We ran rev-vdW-DF2//r2SCAN+rVV10 on dimethylbis(methylcyclopentadienyl)hafnium adsorbed on a full inhibitor layer of butanethiol (bound by BuSH → C4H9S* + ½ H2; 5.7 per nm²) on clean Ru(0001) surface (1.57 nm² cell) (remark: not checked against measurements) and found that its adsorption energy of the intact molecule, negative when bound is -0.51 eV.
When the reaction C4H7O2* + H2O → nPrCOOH + OH* at a full inhibitor layer of butanoic acid (bound by nPrCOOH + OH* → C4H7O2* + H2O; 5.0 per nm²) on amorphous HfO2 with 6.7 OH per nm² (1.19 nm² cell) is calculated with r2SCAN+rVV10 (remark: this method missed its lab check on layers' densities and losses; one patch of a glass that a learned potential made), the ΔE_r for non-interacting reactants going to non-interacting products is 1.23 eV.
We ran transition-state theory on rev-vdW-DF2//r2SCAN+rVV10 on the reaction Ru(tmm)(CO)3 → Ru(CO)3* + tmm* (Ru(tmm)(CO)3 = tricarbonyl(trimethylenemethane)ruthenium) at a full inhibitor layer of octylphosphonic acid (bound by OctPO3H2 → PC8H18O3* + ½ H2; 5.4 per nm²) on clean Cu(111) surface (1.48 nm² cell, gas at 10 Pa) (remark: not checked against measurements; a structure isn't fully relaxed; a surface atom is drawn up, over an unknown barrier; from a constrained structure, not a true saddle; its electronic state is in doubt; the inhibitors move aside, over an unknown barrier; with estimated vibrations) and found that its k_B T² d ln k/dT for the reaction from the adsorbed state at 250 °C is 4.48 eV, its lg(k/s⁻¹) for the reaction starting from the adsorbed state, 250 °C is -29.9 and its log10 of the reaction probability per surface collision at 250 °C is -45.9.
We ran rev-vdW-DF2//r2SCAN+rVV10 on MoCl5 adsorbed on a full inhibitor layer of octylphosphonic acid (bound by OctPO3H2 + OH* → PC8H18O3* + H2O; 4.1 per nm²), less one molecule per cell, on amorphous SiO2 surface bearing 4.1 OH groups per nm² (1.45 nm² cell) (remark: not checked against measurements; one patch of a glass that a learned potential made; the reference layer relaxed to a lower form; the slab has a lower form) and found that its adsorption energy of the intact molecule, negative when bound is -0.76 eV.
When the reaction LaCp3 → La(C5H5)2* + C5H5* (LaCp3 = tris(cyclopentadienyl)lanthanum) at a full inhibitor layer of aniline (bound by aniline → C6H6N* + ½ H2; 4.5 per nm²), less one molecule per cell, on bare (100) face of TiN (1.78 nm² cell, gas at 10 Pa) is calculated with transition-state theory on optB88-vdW//r2SCAN+rVV10 (remark: not checked against measurements; from a constrained structure, not a true saddle; its electronic state is in doubt; the final products' energy is unknown; the inhibitors move aside, over an unknown barrier; with estimated vibrations), the log10 of net reaction events per site per second at 150 °C, disregarding competing reactions is -50.8, the log10 of net reaction events per site per second at 250 °C, disregarding competing reactions is -41.2 and the log10 of net reaction events per site per second at 350 °C, disregarding competing reactions is -34.7.